DFT results

Crystal & Symmetry & Functional & Conduction-band effective mass [m₀] \\
\hline
monoclinic LiAg$_2$PaS$_4$ & P2/m & r²SCAN & 5.10 \\